{"formula": "ordered CdSi0.5Ge0.5P0.5As1.5", "sg": "No. 1", "xc": "DFT-r2SCAN", "mass per unit volume [g/cc]": 5.056, "mean nearest-neighbour (NN) spacing [Å]": 2.389, "cell parameter a [Å]": 5.874, "b-axis lattice constant [Å]": 5.913, "c-axis lattice parameter [Å]": 6.873, "average distance from the Cd site to its 4 nearest neighbors [Å]": 2.628}
{"formula": "LuMoN3", "sg": "Ama2", "xc": "PET-OMat-S (machine-learned potential)", "remark": "without LO-TO splitting", "ω_max(Γ) [1/cm]": 893}
{"formula": "Ga1 O4 Ta1", "sg": "No. 109", "xc": "DFT-PBEsol", "mean long-wavelength refractive index": 2.278, "double refraction (n_e − n_o)": 0.075}
{"formula": "Ru2Co2Ni", "sg": "P2/m", "case": "-3% biaxial strain in the (001) plane, other dimensions held", "xc": "DFT-PBEsol", "calculated energy gap [eV]": 0.00}
{"formula": "BiSeI", "sg": "P63mc", "xc": "optB86b-vdW", "harmonic mean of the directional hole effective masses [m0]": 0.962}
{"formula": "Au1 Co1 Se2", "sg": "No. 194", "xc": "M11-L", "calculated minimum direct band gap [eV]": 1.758}
{"formula": "Al1 Sc1 Sn1", "sg": "No. 63", "xc": "DFT-HSE06", "elastic-constant Debye temperature T_D [K]": 310.4}
{"formula": "Pd2GaSi", "sg": "P4/mmm", "xc": "DFT-r2SCAN", "e-ph resistivity at room temperature (I ∥ ab) [μΩ-cm]": 18.91, "c-axis electron-phonon resistivity at room temperature [μΩ-cm]": 22.34, "λ_e-ph": 0.690, "conduction-electron mean free path at room temperature [nm]": 5.513}
{"formula": "ordered Hg0.25Zn0.75S0.25Te0.75", "sg": "No. 38", "xc": "Stillinger-Weber (force field)", "K_0 [GPa]": 58}
{"formula": "ordered Hf0.25Zr0.25Ti0.5N", "sg": "No. 47", "xc": "PET-MAD-S 1.6 (machine-learned potential)", "lowest ω_opt(Γ) (< 0 if imaginary) [1/cm]": 116.0}
{"formula": "Au1 Ir1 Sr4", "sg": "No. 123", "xc": "DFT-PBEsol", "density of states N(E) averaged over approximately E_F ± 0.4 eV [states/eV per atom]": 0.365}
{"formula": "Cd1 Ga1 In1 S2 Te2", "sg": "No. 1", "xc": "DFT-PBEsol", "m_e* [m0]": 0.13}
{"formula": "rutile SnO2", "sg": "No. 136", "xc": "GLLB-SC", "calculated minimum direct band gap [eV]": 3.023, "lab value": "band gap = 3.6 eV (n-type)"}
{"formula": "SrZrN2", "sg": "R-3m", "case": "+2.4% biaxial strain in the (0001) plane", "xc": "DFT-HSE06", "calculated minimum direct band gap [eV]": 1.723, "strain energy per atom [meV atom⁻¹]": 19.29, "half-trace of the in-plane stress tensor (compression negative) [GPa]": 8.678}
{"formula": "Ga1 Mn2 Ti1", "sg": "No. 225", "case": "+2.4% biaxial strain in the (001) plane", "xc": "DFT-PBEsol", "remark": "doubtful", "volume [Å³ per atom]": 12.9}
{"formula": "ordered Cd0.4Hg0.4Zn0.2S", "sg": "No. 119", "xc": "PET-OMat-S (machine-learned potential)", "volume [Å³ per atom]": 25.2}